Heusler LiPd$_2$Ge (Fm$\bar{3}$m), -3% uniaxial deformation along [001] | DFT (PBEsol) (remark: without LO-TO splitting) | highest zone-center phonon 408 cm-1